Calculations on the zirconium aluminum oxide Zr3AlO (#63) with r2SCAN meta-GGA yield an elongation of the crystal's equilibrium form of 1.08, a degree of flatness of the equilibrium particle shape of 1.08, a Wulff area fraction of the main facet family of 26 %, an average surface energy of the equilibrium crystal shape of 1.77 J/m², a 5 nm particle formation energy of -1.175 eV atom⁻¹ and an equilibrium morphology sphericity of 0.95.
With DFT (PBEsol), we obtain for the rubidium magnesium aluminum germanide Rb2MgAlGe2 (#115) a ΔHf of -0.16 eV atom⁻¹.
With r2SCAN meta-GGA, we obtain for Ruddlesden–Popper gadolinium titanium oxysulfide a mean atomic volume of 15.1 Å^3/atom.
Calculations on CBTS (BaCu2SnS4) (#152) with HSE06 hybrid DFT yield a mean atomic volume of 23.4 Å^3/atom.
With r2SCAN meta-GGA, we obtain for Ba4Sc3NpO12 (Im-3m) (no spin) a mean atomic volume of 14.7 Å^3/atom.
With a learned potential, on slabs that it relaxed and DFT didn't, we obtain for the Ba-La-Zn compound BaLaZn3 (#63) an average surface energy of the equilibrium crystal shape from slabs relaxed with a machine-learned potential rather than DFT of 0.56 J/m², a surface area share of the dominant form in the equilibrium morphology (slabs relaxed by ML potential, not DFT) of 50 %, a flatness of the Wulff construction from slabs optimized with a machine-learned interatomic potential and not with DFT of 2.14, an equilibrium morphology elongation (slabs optimised with an ML potential, not with DFT) of 1.17 and a sphericity of the equilibrium crystal shape from slabs relaxed with a machine-learning potential rather than DFT of 0.82.
Calculations on the (110) surface of TlInTeO6 (P-421m) with r²SCAN+rVV10 yield a workfunction of 7.58 eV.
With r²SCANh, we obtain for Zn4Be12PoSe15 (R3m) a calculated E_gap of 3.16 eV.
With r²SCAN+rVV10, we obtain for the lithium lanthanum bismuth oxide LiLaBi4O12 (#11) a crystal density of 7.44 g/cm3, an energy relative to the most stable decomposition products of 102 meV/atom and a cohesive energy (E_coh) of 4.22 eV atom⁻¹.
With r2SCAN meta-GGA, we obtain for β-lithium aluminum oxide a K0 of 100 GPa.
With HSE06 (on a learned potential's structures, which DFT didn't relax again where its forces were small, with any size correction from that potential's own relaxations, and in HSE06's lattice), we obtain for Ca9Y2O12 (P-3m1) (ion: Cu, by: interstitial, directions: 1) (remark: here with no correction for the supercell's size) a copper interstitial migration energy along the most favorable pathway (HSE06) of 3.30 eV.
Calculations on a (10-1)-oriented surface of lithium magnesium tin selenide Li2MgSnSe4 (#4) with r²SCAN+rVV10 yield a surface energy γ of 0.42 J/m².